First-principles data

tetragonal YSc₂InN₄ (P4/mmm) (biaxially strained by +2% in the (001) plane) was studied in r2SCAN, where its calculated band gap equals 0.51 eV. Within HSE06, hexagonal KRhO₂ (P6₃/mmc) is found to have a calculated band gap of 3.23 eV. orthorhombic Mg₂AlSi (Amm2) was studied in HSE06, where its calculated band gap equals 0.00 eV. Within optB86b-vdW, MgCd2Hg2Se5 (I-4m2) (-3.6% uniaxial strain along [110]) is found to have a calculated band gap of 0.00 eV. Within r²SCAN+D4, monoclinic LaAuTe₂ (C2/m) is found to have a calculated band gap of 0.80 eV. Within GAM, trigonal LiIrS₂ (P-3m1) is found to have a calculated band gap of 1.33 eV. ScRhZn4 (F-43m) (-1.2% uniaxial strain along [001]) was studied in BLYP, where its calculated band gap equals 0.26 eV. Within LDA, trigonal Lu₃GeS₂ (P-3m1) is found to have a calculated band gap of 0.00 eV.